First-principles data

When the reaction Mo(N(CH3)2)4(g) + 2/3 Si3H8(g) → MoSi2(s) + 4 HN(CH3)2(g) + 2/3 H2(g) is calculated with RPBE//rev-vdW-DF2 (remark: this method missed its lab check, putting depositions too far uphill), the reaction energy without zero-point or thermal corrections is -3.70 eV, the ΔG at 200 °C with each gas at 1 bar is -5.23 eV, the ΔG at 300 °C with each gas at 1 bar is -5.60 eV and the ΔG at 400 °C with each gas at 1 bar is -5.97 eV.

We ran r²SCAN with semicore states on an O atom (bonded to 2 In and 2 Ga at 1.92 to 2.18 Å) in non-crystalline InGaZnO$_4$ formed by cooling at 270 kelvin per picosecond (quenched structure 4, no defects) (remark: such values missed their lab check; a learned potential made the glass) and found that its ¹⁷O C_Q is 1.28 MHz.

When a missing Al atom ($\mathrm{v_{Al}}$) in cubic Zr$_3$Al in Pm$\bar{3}$m is calculated with RPBE + dilute-defect thermodynamics (remark: not checked against measurements), the effective E$_f$ of the defect in stoichiometric material at low T is 2.13 eV.

We ran optB88-vdW//r²SCAN+rVV10 on the reaction [C5H13O2Si]* + Ru(tmm)(CO)3 → [C5H13O2Si]Ru(tmm)(CO)2* + CO (Ru(tmm)(CO)3 = tricarbonyl(trimethylenemethane)ruthenium) at a full inhibitor layer of trimethoxy(propyl)silane (bound by Si(nPr)(OMe)3 → SiC5H13O2* + CH2O* + ½ H2; 2.0 per nm²) on clean W(110) (slab cell with a surface area of 1.48 nm²) (remark: not checked against measurements) and found that its E(adsorbed products) − E(separated reactants) is 0.76 eV.

We ran r²SCAN on HSE06 geometries on substitutional Fe ($\mathrm{Fe_{Si}}$) in diamond cubic Si (charge +1, spin 3/2, about Cs symmetry, nucleus: Si with 4 Si at 2.36 to 2.38 Å, 3.8 Å from the atom with the most spin, mean of 2 alike) (remark: not fully relaxed; another electronic state than HSE06's; may be spin-contaminated; sensitive to the k-mesh; the isotropic part lacks core polarization) and found that its ²⁹Si isotropic hyperfine coupling constant is -4.24 MHz and its ²⁹Si anisotropic HFCC A$_{aniso}$ (A∥ = A$_{iso}$ + 2A_aniso) is -0.48 MHz.

When a free-standing (001) film of 4 cation layers cut from polar orthorhombic (Pca21) ZrO2 (polar axis c, with 1 × (OH⁻ added on the positive face and H⁺ added on the negative face) per 27 Å² cell) is calculated with PBEsol on r²SCAN+rVV10 geometries (remark: not checked against measurements; rough, as the bare film leaves this phase), the ΔE per surface charge pair added by H$_2$O uptake, vs. the bare slab (negative if favorable) is -0.892 eV.

We ran PBEsol ΔSCF on r²SCAN+rVV10 geometries on a surface Ta atom (bonded to H and 10 Ta, and to O of the adsorbate; level with the adsorbate-free surface's top heavy atom) beside reacted EtOH (split into C2H5O (on Ta) and H (on Ta)) on clean Ta(110) (adsorption density 0.81 nm⁻²) (remark: other products may be lower) and found that its Ta 4f7/2 core-level binding energy (CLBE, Fermi-level reference, aligned to one measured peak) is 22.19 eV and its Ta 4f7/2 BE shift from the substrate signal is 0.62 eV.

When an O atom (neighbours Ga at 1.83 Å (which has 3 O), Zn at 1.94 Å (4 O), Zn at 1.98 Å (4 O); 2.82 Å from the defect) at an O vacancy holding one H (charge 0; as H on metal; the missing O was bonded to 2 Ga and 1 Zn; nearest metals Zn at 1.8 Å, Ga at 1.9 Å, Ga at 2.1 Å, Zn at 3.4 Å and Ga at 3.5 Å) in a-Ga-Zn-O (cation ratio Ga:Zn = 1:1) is calculated with r²SCAN (remark: not checked against measurements; a learned potential made the glass; this form is never the stable one in HSE06), the ¹⁷O isotropic hyperfine coupling constant is -31.8 MHz, the ¹⁷O hyperfine coupling A$_{xx}$ (smallest-magnitude principal value) is -20.4 MHz, the intermediate-magnitude principal component of the oxygen-17 hyperfine interaction is -20.9 MHz and the principal ¹⁷O HFCC (largest in magnitude) is -54.1 MHz.